Compound, System, Theory, Remark, Result
clean MgO(100) surface, "ordered monolayer of the amine C10H6F17N (R-NH2 → RNH2*, R = 1H,1H,2H,2H-perfluorodecyl), 2.84 molecules per nm², 1 per cell", rev-vdW-DF2, not checked against measurements, SAM formation energy per molecule vs the unfunctionalized surface and gas-phase precursor (negative if exothermic) -1.41 eV; SAM formation energy per area vs the unfunctionalized surface and gas-phase precursor (favorable when negative) -4.0 eV/nm²
bare Ag(111), "ordered monolayer of the phosphonic acid C6H6F9O3P (R-PO(OH)2 → RPO3H* + ½ H2, R = 1H,1H,2H,2H-perfluorohexyl), 2.32 molecules per nm², 1 per cell", BEEF-vdW on rev-vdW-DF2 geometries, not checked against measurements, SAM formation energy per molecule vs the unfunctionalized surface and gas-phase precursor (negative if exothermic) -1.19 eV; work function of the bare surface 4.65 eV
"unpassivated θ-TaN(0001), Ta-terminated", "ordered monolayer of the carboxylic acid C11H5F17O2 (R-COOH → RCOO* + ½ H2, R = 1H,1H,2H,2H-perfluorodecyl), 3.84 molecules per nm², 2 per cell", r2SCAN+rVV10 on rev-vdW-DF2 geometries, "not checked against measurements; the uncoated surface has a lower, rebuilt form; a carboxylate has bent over, and binds through its carbon too", SAM formation energy per molecule vs the unfunctionalized surface and gas-phase precursor (negative if exothermic) -4.23 eV
clean Ta(110) single-crystal surface, "ordered monolayer of C6H6O (R-OH → RO* + ½ H2, R = phenyl), 4.35 molecules per nm², 2 per cell", optB88-vdW on rev-vdW-DF2 geometries, "not checked against measurements; a ring has leant over, and binds through its carbons", SAM formation energy per molecule vs the unfunctionalized surface and gas-phase precursor (negative if exothermic) -2.68 eV
clean Co(0001) single-crystal surface, "ordered monolayer of the carboxylic acid C13H10O2 (R-COOH → RCOO* + ½ H2, R = biphenyl-4-yl), 4.76 molecules per nm², 2 per cell", BEEF-vdW on rev-vdW-DF2 geometries, not checked against measurements, SAM formation energy per molecule vs the unfunctionalized surface and gas-phase precursor (negative if exothermic) -1.21 eV; work function of the bare surface 5.14 eV
clean RuO₂(110) surface, "ordered monolayer of the thiol C6H6S (R-SH → RS* + H*, R = phenyl, H* on a surface anion), 3.4 molecules per nm², 2 per cell", optB88-vdW on rev-vdW-DF2 geometries, "not checked against measurements; r2SCAN+rVV10's magnetism here may be an artefact; without spin, though the layer may be magnetic", SAM formation energy per molecule vs the unfunctionalized surface and gas-phase precursor (negative if exothermic) -2.42 eV
bare Nb(110), "ordered monolayer of the thiol C4H10S (R-SH → RS* + ½ H2, R = butyl), 3.72 molecules per nm², 2 per cell", BEEF-vdW on rev-vdW-DF2 geometries, not checked against measurements, SAM formation energy per molecule vs the unfunctionalized surface and gas-phase precursor (negative if exothermic) -2.69 eV; work function of the bare surface 4.68 eV
bare Al(111), "ordered monolayer of the sulfonic acid C10H5F17O3S (R-SO3H → RSO3* + ½ H2, R = 1H,1H,2H,2H-perfluorodecyl), 2.9 molecules per nm², 1 per cell", r2SCAN+rVV10 on rev-vdW-DF2 geometries, not checked against measurements; a thicker slab binds a little more weakly, SAM formation energy per molecule vs the unfunctionalized surface and gas-phase precursor (negative if exothermic) -2.78 eV
bare Rh(111), "ordered monolayer of the thiol C6H5F9S (R-SH → RS* + ½ H2, R = 1H,1H,2H,2H-perfluorohexyl), 2.3 molecules per nm², 1 per cell", optB88-vdW on rev-vdW-DF2 geometries, not checked against measurements, SAM formation energy per molecule vs the unfunctionalized surface and gas-phase precursor (negative if exothermic) -2.48 eV
uncovered (110) surface of TiO₂ with the rutile structure, "ordered monolayer of the carboxylic acid C12H24O2 (R-COOH → RCOO* + H*, R = undecyl, H* on a surface anion), 2.61 molecules per nm², 1 per cell", r2SCAN+rVV10 on rev-vdW-DF2 geometries, not checked against measurements; sensitive to the slab's thickness, SAM formation energy per molecule vs the unfunctionalized surface and gas-phase precursor (negative if exothermic) -2.74 eV
clean NiAl(110) surface, "ordered monolayer of the carboxylic acid C7HF5O2 (R-COOH → RCOO* + ½ H2, R = pentafluorophenyl), 2.89 molecules per nm², 1 per cell", r2SCAN+rVV10 on rev-vdW-DF2 geometries, not checked against measurements, SAM formation energy per molecule vs the unfunctionalized surface and gas-phase precursor (negative if exothermic) -1.92 eV; work function of the bare surface 4.87 eV
bare (001)-oriented monoclinic ZrO₂ surface, "ordered monolayer of the phosphonic acid C18H39O3P (R-PO(OH)2 → RPO3H* + H*, R = octadecyl, H* on a surface anion), 2.48 molecules per nm², 2 per cell", r2SCAN+rVV10 on rev-vdW-DF2 geometries, "not checked against measurements; the surface may rebuild to a lower form; protons moved, so the layer isn't quite the equation's product; includes a rearrangement of the surface", SAM formation energy per molecule vs the unfunctionalized surface and gas-phase precursor (negative if exothermic) -5.41 eV
bare W(110), "ordered monolayer of the carboxylic acid C12H22O2 (R-COOH → RCOO* + ½ H2, R = undec-10-enyl), 4.72 molecules per nm², 1 per cell", BEEF-vdW on rev-vdW-DF2 geometries, "not checked against measurements; a carboxylate has bent over, and binds through its carbon too", SAM formation energy per molecule vs the unfunctionalized surface and gas-phase precursor (negative if exothermic) -2.26 eV
"hydroxylated monoclinic HfO2(-111), with 2.3 terminal OH and 2.3 bridging OH per nm²", "ordered monolayer of the silanetriol C8H20O3Si (O-H* + R-Si(OH)3 → O-Si(OH)2R* + H2O, R = octyl), 4.58 molecules per nm², 2 per cell", optB88-vdW on rev-vdW-DF2 geometries, not checked against measurements; the silanes aren't cross-linked, SAM formation energy per molecule vs the unfunctionalized surface and gas-phase precursor (negative if exothermic) -1.94 eV
bare GaN(10-10), "ordered monolayer of the sulfonic acid C8H18O3S (R-SO3H → RSO3* + H*, R = octyl, H* on a surface anion), 3.04 molecules per nm², 1 per cell", rev-vdW-DF2, not checked against measurements, SAM formation energy per molecule vs the unfunctionalized surface and gas-phase precursor (negative if exothermic) -4.37 eV; SAM formation energy per area vs the unfunctionalized surface and gas-phase precursor (favorable when negative) -13.3 eV/nm²
"diamond(111), with one H on each top C atom", "ordered monolayer of the alkyne C14H26 (C-H* + R-C≡CH → C-CH=CHR*, R = dodecyl), 4.56 molecules per nm², 1 per cell", rev-vdW-DF2, not checked against measurements, SAM formation energy per molecule vs the unfunctionalized surface and gas-phase precursor (negative if exothermic) -2.20 eV; SAM formation energy per area vs the unfunctionalized surface and gas-phase precursor (favorable when negative) -10.0 eV/nm²